compound & symmetry & system & method & remark & ε$_s$ & lab value \\
\hline
orthorhombic BaZnPt$_2$O$_6$ & Amm2, orthorhombic & - & DFT-r2SCAN & - & 13.7 & - \\
rhombohedral TeO$_3$ (tellurium trioxide) & R$\bar{3}$c, rhombohedral & [0001] axis strained uniaxially by +1% & DFT-PBEsol & - & 14.9 & - \\
orthorhombic Cu$_2$SiS$_3$ & Cmc2$_1$, orthorhombic & [100] axis strained uniaxially by +2% & DFT-r2SCAN & - & 9.6 & - \\
rhombohedral CsNbO$_3$ (cesium niobate) & R3m, rhombohedral & - & DFT-PBEsol & - & 13.3 & - \\
monoclinic NaMg$_2$InSe$_3$S & Cm, monoclinic & - & DFT-PBEsol & - & 7.6 & - \\
orthorhombic La$_4$O$_4$TeS & Cmmm, orthorhombic & under biaxial strain of -0.8% in the (100) plane & DFT-r2SCAN & - & 35.1 & - \\
tetragonal RbLiCdSe$_2$ & I$\bar{4}$m2, tetragonal & - & DFT-r2SCAN & - & 10.3 & - \\
orthorhombic BiSbO$_3$ & Pna2$_1$, orthorhombic & [100] axis strained uniaxially by +1.5% & DFT-PBEsol & - & 29.4 & - \\
triclinic Rb$_2$SiSe$_3$ & P$\bar{1}$, triclinic & - & DFT-r2SCAN & - & 7.4 & - \\
KCN & Pmmn & - & r²SCAN+D3(BJ)-ATM & - & 4.3 & KCN (Fm-3m): static permittivity 6.15 (298 K, at 2 MHz) \\
27R-silicon carbide & - & under uniaxial strain of +2% in the [0001] direction, other dimensions fixed & DFT-r2SCAN & - & 10.1 & unstrained SiC (α, wurtzite type): static permittivity 10.2 (at 1 MHz) \\
rhombohedral Ba$_3$SiS$_4$O & R3m, rhombohedral & - & r²SCAN+D3(BJ)-ATM & - & 11.6 & - \\
rhombohedral AuPbAs & R3m, rhombohedral & - & DFT-r2SCAN & doubtful & 18.0 & - \\
monoclinic CsHF & C2/m, monoclinic & [100] axis strained uniaxially by -0.75% & DFT-r2SCAN & - & 5.5 & - \\
Ca6HfO8 & Fm-3m & - & r²SCAN+D3(BJ) & - & 12.1 & - \\
tetragonal Cd$_4$S$_3$Se & P$\bar{4}$m2, tetragonal & - & r²SCAN+D3(BJ) & - & 9.2 & - \\